First-principles data

Compound  Case  Method  Remark  Result
post-reactive complex in the gas-phase reaction of SiF4 with CH3C(O)OH to give SiF3OC(CH3)(O) and HF  singlet state  ωB97X-D3(BJ)  -  entropy minus the summed entropies of the isolated reactants, all at 1 bar and 298 K -134.3 J/(mol K); Hirshfeld fragment charge (first reactant) -0.12 e
5-atom Sn cluster on H-terminated Ru(0001), H in fcc sites at full monolayer coverage  lowest-energy geometry found, no chemical reaction with the support  RPBE  the same calculation in r2SCAN+rVV10 missed its lab check; includes the adatoms' reaction with the surface's H  binding energy per atom relative to isolated adatoms (positive = bound) -0.03 eV; E_(N−1) + E1 − EN (adsorbed clusters and isolated adatom) -0.20 eV